First-principles data

Formula, Space group, Theory, Result, lab value
InMoTi2, "P4/mmm, tetragonal", r2SCAN meta-GGA, density 7.32 g/cm³; energy above competing phases -87 meV/atom; cohesive energy 4.64 eV/atom; states at Fermi level 0.66 per eV per atom, -
PdSn4, "Ccce, orthorhombic", r2SCAN+rVV10, density 8.13 g/cm³; energy above competing phases 29 meV/atom; cohesive energy 3.85 eV/atom; states at Fermi level 0.31 per eV per atom, -
B2 AlRu, -, r2SCAN meta-GGA, density 7.98 g/cm³; energy above competing phases -74 meV/atom; states at Fermi level 0.78 per eV per atom, "density 7.87 g/cm³ (CsCl type (B2), theoretical density)"
Ba2Li3N4Nb, "C2/c, monoclinic", r2SCAN meta-GGA, density 4.79 g/cm³; energy above competing phases 4 meV/atom; cohesive energy 4.43 eV/atom, -
Fe3GaGe2, P6/mmm, r2SCAN meta-GGA, density 7.29 g/cm³; energy above competing phases 1 meV/atom; cohesive energy 4.18 eV/atom; states at Fermi level 0.30 per eV per atom, -
AlCdSbTe, "Pmn21, orthorhombic", r2SCAN+rVV10, density 5.11 g/cm³; energy above competing phases 6 meV/atom; cohesive energy 2.96 eV/atom, -
BFeO4Pb, "Pnma, orthorhombic", r2SCAN+U, density 6.31 g/cm³; energy above competing phases -5 meV/atom, -
CuMgInTe3, Cm, r2SCAN+rVV10, density 5.22 g/cm³; energy above competing phases 27 meV/atom; cohesive energy 3.22 eV/atom, -
SnV2O6, P-31m, r2SCAN meta-GGA, density 5.62 g/cm³; energy above competing phases 52 meV/atom; cohesive energy 5.62 eV/atom; states at Fermi level 0.05 per eV per atom, -
AgIn2AsS2, I-4m2, r2SCAN meta-GGA, density 5.09 g/cm³; energy above competing phases 33 meV/atom; cohesive energy 3.23 eV/atom, -
Sr2Ti3O8, C2/m, r2SCAN meta-GGA, density 4.29 g/cm³; energy above competing phases 46 meV/atom; cohesive energy 6.48 eV/atom, -
NbTi2Zn, "Fm-3m, cubic", r2SCAN+rVV10, density 6.55 g/cm³; energy above competing phases 87 meV/atom; cohesive energy 4.62 eV/atom; states at Fermi level 1.00 per eV per atom, -
Cu2GeTe2Se, Imm2, r2SCAN+rVV10, density 6.00 g/cm³; energy above competing phases 30 meV/atom; cohesive energy 3.48 eV/atom; states at Fermi level 0.20 per eV per atom, -
CeNiO6Te, "P42nm, tetragonal", r2SCAN+U, density 6.17 g/cm³; energy above competing phases 75 meV/atom, -
BiCuSr, "P63/mmc, hexagonal", r2SCAN meta-GGA, density 7.19 g/cm³; energy above competing phases 33 meV/atom; cohesive energy 3.30 eV/atom; states at Fermi level 0.01 per eV per atom, -
Al2BeO4, "Pnma, orthorhombic", r2SCAN meta-GGA, density 3.71 g/cm³; energy above competing phases -17 meV/atom; cohesive energy 6.42 eV/atom, "density 3.7 g/cm³ (chrysoberyl, mineral specific gravity)"
Ho2Pd6Be, Fm-3m, r2SCAN meta-GGA, density 11.20 g/cm³; energy above competing phases -69 meV/atom; states at Fermi level 0.29 per eV per atom, -
SiTiY, "P4/nmm, tetragonal", r2SCAN meta-GGA, density 4.41 g/cm³; energy above competing phases -34 meV/atom; cohesive energy 5.23 eV/atom; states at Fermi level 0.40 per eV per atom, -
Nb12Te16Tl, "Cm, monoclinic", r2SCAN+rVV10, density 7.63 g/cm³; energy above competing phases -1 meV/atom; cohesive energy 4.82 eV/atom; states at Fermi level 0.39 per eV per atom, -
Bi2PbSe4, "R-3m, rhombohedral", rev-vdW-DF2, density 7.67 g/cm³; energy above competing phases 0 meV/atom, -
Ca6ClI2N3, "P-3m1, trigonal", r2SCAN meta-GGA, density 3.68 g/cm³; energy above competing phases 9 meV/atom; cohesive energy 4.08 eV/atom, -
Co2DyGe2, "I4/mmm, tetragonal", DFT (PBEsol), density 9.31 g/cm³; energy above competing phases -77 meV/atom; states at Fermi level 0.59 per eV per atom, -
Cu3LaS3, "R-3, rhombohedral", r2SCAN meta-GGA, density 5.37 g/cm³; energy above competing phases 38 meV/atom; cohesive energy 4.53 eV/atom, -
TiNb4Se2S2, C2/m, r2SCAN meta-GGA, density 6.65 g/cm³; energy above competing phases 60 meV/atom; cohesive energy 5.58 eV/atom; states at Fermi level 0.52 per eV per atom, -